Relaxed structures from a DFT study of the ligand transfer F* + SiCl(CH3)3 → Cl* + SiF(CH3)3, which hands Cl to a top Hf atom (originally bonded to 6 F) on HfF4(100)

They can include metastable forms and reference structures, such as a clean host or a free molecule. Learned potentials proposed many of the starting structures, and made any amorphous part.

A slab (C3ClF128H9Hf32Si), relaxed in r2SCAN+rVV10 with the first 54 atoms held:
174
Lattice="12.5099 0 0 -3.1301 12.1119 0 0 0 30" pbc="T T F"
F 6.862 3.337 6
F -0.847 4.198 6.009
F -0.958 9.393 6
F 3.844 10.254 6.009
F 12.185 1.041 6.611
F 3.534 3.062 6.595
F 4.365 7.097 6.611
F 8.224 9.118 6.595
F 9.27 5.714 6.898
F 1.45 11.769 6.898
F 7.005 0.626 7.086
F -0.815 6.682 7.086
F 9.272 3.13 7.294
F 1.452 9.186 7.294
Hf 7.364 2.529 7.61
Hf 10.753 4.718 7.566
Hf -0.456 8.585 7.61
Hf 2.933 10.774 7.566
F 1.586 2.205 8.095
F 6.276 8.261 8.095
F 4.196 5.037 8.199
F 8.885 11.093 8.199
F 5.468 2.561 8.308
F 10.158 8.617 8.308
F 11.482 2.902 8.389
F 3.661 8.958 8.389
Hf -0.117 1.059 8.47
Hf 3.429 3.119 8.461
Hf 4.573 7.115 8.47
Hf 8.118 9.175 8.461
F 7.421 4.031 8.985
F -0.319 5.206 9.028
F -0.399 10.087 8.985
F 4.371 11.262 9.028
F 1.973 4.347 9.243
F 6.662 10.404 9.243
F 10.512 0.708 9.254
F 3.602 1.217 9.28
F 8.157 1.512 9.276
F 6.129 6.044 9.302
F 2.691 6.764 9.254
F 8.292 7.274 9.28
F 0.337 7.568 9.277
F -1.691 12.1 9.302
F 9.638 5.04 9.384
F 1.818 11.096 9.384
F 0.243 1.979 10.409
F 4.248 3.604 10.396
Hf 7.881 5.522 10.368
Hf 1.084 5.927 10.354
F 4.932 8.034 10.409
F 8.938 9.661 10.396
Hf 0.06 11.578 10.368
Hf 5.774 11.983 10.354
F 7.15 0.304 11.403
F 6.283 4.602 11.413
F 2.779 5.401 11.412
F -0.66 6.365 11.422
F 5.299 10.259 11.448
F -1.532 10.656 11.413
F 7.47 11.456 11.415
F 4.662 0.384 11.51
F 2.289 0.924 11.522
F 9.439 1.508 11.52
F 8.655 3.915 11.462
F 0.612 4.202 11.452
F 9.356 6.457 11.497
F 6.979 6.981 11.516
F 1.615 7.568 11.52
F 0.848 9.968 11.461
F 0.003 0.393 12.347
Hf 0.914 2.271 12.335
Hf 4.383 4.428 12.311
F 4.693 6.446 12.345
Hf 5.606 8.33 12.334
Hf 9.077 10.486 12.313
F 2.78 3.085 12.372
F 7.477 9.141 12.363
F 5.166 2.57 12.73
F 11.423 2.576 12.702
F 3.603 8.624 12.717
F 9.859 8.632 12.74
Hf 5.97 0.712 13.107
F 7.553 2.072 13.073
Hf 9.431 2.871 13.126
F 10.324 4.756 13.052
Hf 10.641 6.769 13.114
F -0.268 8.118 13.118
Hf 1.61 8.924 13.127
F 2.527 10.808 13.087
F 0.881 3.617 13.933
F 5.693 4.757 13.921
F 5.592 9.679 13.925
F -2.119 10.83 13.925
F 4.497 11.851 13.925
F 4.034 0.539 14.003
F 9.746 1 14.039
F 1.605 1.221 14.047
F 8.078 4.17 14.031
F 3.169 4.919 13.969
F -0.247 5.766 13.96
F 8.701 6.565 13.981
F 1.902 7.025 14.02
F 6.302 7.276 14.024
F 0.273 10.261 13.99
F 7.872 10.969 13.972
F 6.111 1.45 15.031
F 10.193 3.231 15.037
F -1.764 7.496 15.047
Hf 1.414 5.268 15.07
Hf 7.145 5.682 15.086
F 2.346 9.235 15.051
Hf 6.134 11.329 15.083
Hf -0.648 11.747 15.092
F 2.339 3.653 15.997
F 6.985 9.71 16.043
F 5.351 6.055 16.124
F 0.482 6.835 16.143
F 4.51 10.487 16.129
F 8.335 0.771 16.176
F 6.714 3.935 16.202
F -0.145 4.397 16.207
F 8.901 5.217 16.198
F -1.041 9.944 16.153
F 1.106 11.253 16.189
F -2.4 12.005 16.215
F 2.837 1.142 16.433
F 7.516 7.224 16.396
F 7.502 12.104 16.441
F 2.749 6.041 16.47
Hf 6.881 2.007 16.971
F 4.865 2.395 17.038
Hf 10.452 4.105 16.987
Hf -0.953 8.064 16.978
Hf 2.653 10.156 16.976
F 11.341 2.227 17.141
F 3.714 8.323 17.104
F 9.556 8.512 17.1
F 6.203 0.065 17.34
F 8.752 2.928 17.264
F 10.884 6.13 17.345
F 0.979 8.947 17.285
Hf 2.945 2.776 17.815
Hf 4.198 6.497 17.835
Hf 12.078 0.445 17.859
Hf 7.55 8.718 17.862
F 1.091 1.806 18.07
F 4.289 4.507 18.095
F 8.525 10.549 18.131
F 5.983 7.199 18.358
F 6.078 9.752 18.509
F 1.856 4.171 18.553
F 6.808 2.19 18.838
F 2.761 10.087 18.846
F 10.537 4.054 18.859
F -0.977 8.272 18.852
F -1.979 11.669 19.082
F 3.518 1.857 19.372
F 8.293 7.987 19.436
F 11.15 0.766 19.468
Cl 3.108 6.882 19.835
H 0.324 10.017 20.091
H 0.824 11.718 20.249
C 0.195 10.933 20.67
Si -1.572 11.436 20.742
H 9.952 9.177 20.766
H 1.801 1.761 21.065
H 8.74 10.408 21.162
C 9.783 10.115 21.296
C 1.226 0.96 21.528
H 0.166 1.214 21.493
H 0.56 10.728 21.68
H 9.935 9.928 22.363
H 1.521 0.911 22.58

A slab (C3ClF128H9Hf32Si), relaxed in r2SCAN+rVV10 with the first 54 atoms held:
174
Lattice="12.5099 0 0 -3.1301 12.1119 0 0 0 30" pbc="T T F"
F 6.862 3.337 6
F -0.847 4.198 6.009
F -0.958 9.393 6
F 3.844 10.254 6.009
F 12.185 1.041 6.611
F 3.534 3.062 6.595
F 4.365 7.097 6.611
F 8.224 9.118 6.595
F 9.27 5.714 6.898
F 1.45 11.769 6.898
F 7.005 0.626 7.086
F -0.815 6.682 7.086
F 9.272 3.13 7.294
F 1.452 9.186 7.294
Hf 7.364 2.529 7.61
Hf 10.753 4.718 7.566
Hf -0.456 8.585 7.61
Hf 2.933 10.774 7.566
F 1.586 2.205 8.095
F 6.276 8.261 8.095
F 4.196 5.037 8.199
F 8.885 11.093 8.199
F 5.468 2.561 8.308
F 10.158 8.617 8.308
F 11.482 2.902 8.389
F 3.661 8.958 8.389
Hf -0.117 1.059 8.47
Hf 3.429 3.119 8.461
Hf 4.573 7.115 8.47
Hf 8.118 9.175 8.461
F 7.421 4.031 8.985
F -0.319 5.206 9.028
F -0.399 10.087 8.985
F 4.371 11.262 9.028
F 1.973 4.347 9.243
F 6.662 10.404 9.243
F 10.512 0.708 9.254
F 3.602 1.217 9.28
F 8.157 1.512 9.276
F 6.129 6.044 9.302
F 2.691 6.764 9.254
F 8.292 7.274 9.28
F 0.337 7.568 9.277
F -1.691 12.1 9.302
F 9.638 5.04 9.384
F 1.818 11.096 9.384
F 0.243 1.979 10.409
F 4.248 3.604 10.396
Hf 7.881 5.522 10.368
Hf 1.084 5.927 10.354
F 4.932 8.034 10.409
F 8.938 9.661 10.396
Hf 0.06 11.578 10.368
Hf 5.774 11.983 10.354
F 7.151 0.304 11.404
F 6.284 4.602 11.413
F 2.778 5.401 11.413
F -0.66 6.367 11.421
F 5.298 10.259 11.448
F -1.532 10.656 11.413
F 7.47 11.456 11.416
F 4.661 0.384 11.51
F 2.289 0.924 11.522
F 9.439 1.508 11.52
F 8.657 3.915 11.462
F 0.611 4.203 11.453
F 9.356 6.456 11.497
F 6.979 6.98 11.517
F 1.615 7.566 11.522
F 0.847 9.966 11.46
F 0.002 0.393 12.347
Hf 0.914 2.27 12.335
Hf 4.383 4.428 12.31
F 4.693 6.445 12.343
Hf 5.606 8.33 12.334
Hf 9.077 10.486 12.313
F 2.78 3.085 12.372
F 7.477 9.14 12.363
F 5.167 2.57 12.729
F 11.423 2.577 12.702
F 3.603 8.623 12.718
F 9.859 8.631 12.741
Hf 5.97 0.712 13.108
F 7.554 2.071 13.073
Hf 9.431 2.87 13.126
F 10.324 4.756 13.057
Hf 10.642 6.769 13.113
F -0.267 8.119 13.122
Hf 1.61 8.925 13.127
F 2.528 10.808 13.083
F 0.883 3.615 13.935
F 5.691 4.757 13.921
F 5.59 9.68 13.925
F -2.12 10.83 13.925
F 4.493 11.851 13.93
F 4.037 0.54 14.005
F 9.745 0.996 14.036
F 1.605 1.219 14.046
F 8.077 4.171 14.028
F 3.168 4.919 13.971
F -0.239 5.766 13.951
F 8.698 6.568 13.978
F 1.905 7.029 14.025
F 6.299 7.277 14.024
F 0.274 10.265 13.987
F 7.871 10.967 13.973
F 6.113 1.454 15.031
F 10.186 3.226 15.037
F -1.764 7.485 15.048
Hf 1.414 5.269 15.07
Hf 7.146 5.684 15.083
F 2.346 9.24 15.053
Hf 6.132 11.328 15.083
Hf -0.649 11.747 15.092
F 2.336 3.658 16.004
F 6.982 9.708 16.043
F 5.352 6.056 16.123
F 0.479 6.831 16.144
F -1.041 9.938 16.145
F 4.51 10.487 16.134
F 8.337 0.774 16.177
F 6.717 3.937 16.202
F -0.15 4.398 16.203
F 8.904 5.219 16.194
F 1.101 11.254 16.193
F -2.397 12 16.219
F 2.835 1.145 16.428
F 7.516 7.223 16.393
F 7.503 12.101 16.439
F 2.749 6.044 16.473
Hf 6.882 2.01 16.97
F 4.865 2.396 17.035
Hf 10.451 4.106 16.986
Hf -0.955 8.063 16.979
Hf 2.649 10.158 16.979
F 11.339 2.227 17.134
F 3.709 8.326 17.118
F 9.555 8.512 17.088
F 6.202 0.066 17.338
F 8.752 2.931 17.267
F 0.976 8.943 17.283
F 10.883 6.131 17.353
Hf 2.947 2.773 17.816
Hf 4.202 6.495 17.833
Hf 12.075 0.447 17.857
Hf 7.554 8.719 17.859
F 1.087 1.81 18.063
F 4.292 4.505 18.091
F 8.535 10.548 18.126
F 5.986 7.203 18.353
F 6.089 9.757 18.517
F 1.865 4.164 18.57
F 6.804 2.193 18.836
F 10.541 4.051 18.858
F -0.989 8.289 18.851
F 2.738 10.096 18.851
F -1.992 11.689 19.105
F 3.519 1.833 19.362
F 8.303 7.983 19.429
F 11.127 0.766 19.455
Cl 3.134 6.863 19.848
H 0.248 9.971 20.248
H 0.779 11.668 20.291
H 9.819 9.253 20.789
C 0.13 10.928 20.758
Si -1.625 11.474 20.776
H 1.889 1.774 21.14
H 8.65 10.525 21.184
C 9.681 10.194 21.322
H 0.177 1.352 21.37
C 1.204 1.02 21.528
H 0.477 10.795 21.787
H 9.821 9.995 22.389
H 1.363 0.952 22.608
